r2SCAN run on In2Ga2NSb3 (Pmm2) finished: mass per unit volume = 5.919 g cm⁻³, average nearest-neighbor distance = 2.403 Å, lattice parameter a = 4.145 Å, b-axis length = 8.583 Å, c-axis lattice parameter = 5.902 Å, avg. distance from Ga to its 2 NNs = 2.430 Å
HSE06 run on MoTa3 (Immm), at 8 GPa finished: lowest zone-center optical phonon frequency (negative if imaginary) = 139.1 1/cm
HSE06 run on sodium magnesium tin selenide (Na2MgSnSe4) (I-4), at 1 GPa finished: theoretical minimum direct band gap = 2.645 eV
WC run on LiMgH3 (R3c), +2.25% shear strain between [11-20] and [1-100] finished: theoretical minimum direct band gap = 4.151 eV
PBEsol run on AgCuZnSiS4 (I-4) finished: volume per atom = 18.8 Å^3/atom
PBEsol run on CsRb2ScP2O8 (P-3m1) (remark: doubtful) finished: directionally averaged hole effective mass (harmonic mean) = 2.666 m_0
PBEsol run on nickel copper phosphide (NiCuP2) (P-3m1) finished: volume per atom = 13.0 Å^3/atom
mBEEF run on TaNiAl2 (P4/mmm) finished: D(E) averaged from about 0.2 eV below to about 0.2 eV above E_F = 0.428 states/eV per atom, mean Fermi speed = 4.426 10⁵ m/s
PET-OMAD-S (machine-learned potential) run on BeZn2STe2 (P63mc) finished: shear modulus (VRH average) = 29.95 GPa, polycrystalline Young's modulus (Hill) = 76.72 GPa, stiffness matrix element C11 = 97.72 GPa, stiffness matrix element C12 = 38.67 GPa, stiffness matrix element C13 = 31.58 GPa, stiffness matrix element C33 = 127.7 GPa
r2SCAN+rVV10 run on intermetallic Lu2CoNi3 (R-3m) finished: volume per atom = 14.4 Å^3/atom
PBEsol run on potassium lithium titanium sulfide (K2Li2TiS4) (C222) (remark: without LO-TO splitting) finished: highest phonon wavenumber at q = 0 (without LO–TO splitting) = 506 1/cm
LDA run on NaSr2SbO (P4/mmm) finished: directionally averaged hole effective mass (harmonic mean) = 0.124 m_0
r2SCAN+D3(BJ) run on RbHS (Cmcm), +2% biaxial strain in the (001) plane finished: volume per atom = 25.7 Å^3/atom
vdW-DF2 run on magnesium mercury zinc telluride (Mg2HgZnTe4) (I-42m) finished: volume per atom = 36.1 Å^3/atom
PBEsol run on RbKCl2 (Fm-3m) finished: stiffness matrix element C44 = 6.81 GPa, Poisson's ratio (Voigt–Reuss–Hill average) = 0.281, v_L (polycrystal) = 3.474 km/s, polycrystalline shear wave velocity = 1.917 km/s, Debye temperature derived from elastic moduli = 209.8 K; vs observed: K0.5Rb0.5Cl (alloy, rock salt, Fm-3m): Poisson's ratio = 0.288 (300 K, Hill average from single-crystal constants, resonance), longitudinal speed of sound = 3.393 km/s (300 K, Hill average from single-crystal constants, resonance), transverse speed of sound = 1.851 km/s (300 K, Hill average from single-crystal constants, resonance), Debye temperature = 191 K (300 K, from elastic constants, Hill average from single-crystal constants, resonance)
r2SCAN run on Cu2SnS3 (Imm2), -2% biaxial strain in the (001) plane finished: lattice parameter a = 3.799 Å, b-axis length = 11.26 Å, c-axis lattice parameter = 5.520 Å, mass per unit volume = 4.809 g cm⁻³, average nearest-neighbor distance = 2.306 Å, shortest S–X distance (X in the first shell) = 2.281 Å; vs observed: unstrained Cu2SnS3 (cubic, F-43m): density = 4.69 g/cm³ (X-ray density)
r2SCAN run on yttrium indium scandium oxide (YIn2ScO6) (P1) finished: conduction-band effective mass = 0.37 m_0
rVV10 run on PNO2F6 (Cmmm), at 1 GPa finished: volume per atom = 11.3 Å^3/atom
PBEsol run on Li2ZnSiS4 (I-42m) finished: Debye temperature derived from elastic moduli = 358.8 K
HSE06 run on lanthanum aluminum germanide (La3Al4Ge2) (P-62m) finished: D(E) averaged from about 0.2 eV below to about 0.2 eV above E_F = 0.264 states/eV per atom
r2SCAN run on intermetallic CaNi2Zn2 (I4/mmm) finished: theoretical bandgap = 0.00 eV
PET-MAD-S 1.6 (machine-learned potential) run on indium gallium arsenide (In5GaAs6) (P31m) finished: shear modulus (VRH average) = 27.97 GPa, polycrystalline Young's modulus (Hill) = 72.07 GPa, stiffness matrix element C11 = 96.33 GPa, stiffness matrix element C12 = 41.59 GPa, stiffness matrix element C13 = 29.63 GPa, stiffness matrix element C33 = 116.4 GPa
r2SCAN+SOC run on intermetallic MgCuPtAl (F-43m) finished: D(E) averaged from about 0.2 eV below to about 0.2 eV above E_F = 0.281 states/eV per atom, mean Fermi speed = 10.78 10⁵ m/s
MACE-MPA-0 (machine-learned potential) run on intermetallic BaAgInGa2 (Imm2) (remark: without LO-TO splitting) finished: highest phonon wavenumber at q = 0 (without LO–TO splitting) = 142 1/cm
PBEsol run on intermetallic Nb5Mn (Cmmm) finished: volume per atom = 16.3 Å^3/atom
HSE06 run on sodium barium platinum oxide (Na2BaPtO4) (I-4m2) finished: stiffness matrix element C44 = 21.16 GPa, Poisson's ratio (Voigt–Reuss–Hill average) = 0.291, v_L (polycrystal) = 4.274 km/s, polycrystalline shear wave velocity = 2.321 km/s, Debye temperature derived from elastic moduli = 310.4 K
r2SCAN+D3(BJ) run on KZrPO5 (C2/c) finished: ε_∞ (isotropic average) = 3.230, direction-averaged n(0) = 1.797
optB88-vdW run on TlCdInI3Br3 (P1) finished: volume per atom = 37.5 Å^3/atom
HSE06+D3 run on alpha-oxygen (O), at 3 GPa finished: theoretical bandgap = 3.57 eV
PBEsol run on hafnium carbide (Hf2C) (P-31m), in the Ta2C lattice finished: lowest zone-center optical phonon frequency (negative if imaginary) = 62.53 1/cm
r2SCAN run on LuH2S2Cl (P21/m) finished: volume per atom = 18.1 Å^3/atom
HSE06 run on scandium aluminum antimonide (ScAl4Sb5) (I-4) finished: theoretical bandgap = 1.88 eV